tetragonal La4 O3 (I4/mmm, #139) (biaxial ε<sub>∥</sub> = +0.5%, (001) plane) was studied in AM05, where its calculated energy band gap equals 0.00 eV.
cubic palladium (Im-3m, #229) was studied in r2SCAN meta-GGA (remark: doubtful), where its structural energy difference relative to the P63/mmc form equals 27.51 meV per atom.